Simulation summary

- TlMoF6 in C2/m: r2SCAN+U hole effective mass at 5° from the normal to the bc plane 2.4 m₀, hole effective mass at 5° from the c axis 3.2 m₀, m*h,b 47 m₀
- YMg14Ga in P-6m2, no. 187: DFT (r2SCAN) imaginary part of the dielectric constant due to interband transitions at 3 eV 5.3, imaginary part of the dielectric constant due to interband transitions at 5 eV 1.2
- Al2O3 in C2/m, no. 12: DFT (r2SCAN) second-order elastic constant C46 -24.5 GPa
- Ba2B2O5 in P21/c, no. 14: DFT (r2SCAN) bulk/shear modulus ratio 3.07, speed of sound (longitudinal) 4.64 km/s, transverse acoustic velocity 2.21 km/s, average acoustic velocity 2.49 km/s, θD 295 K, amorphous limit of the lattice thermal conductivity 0.80 W m-1 K-1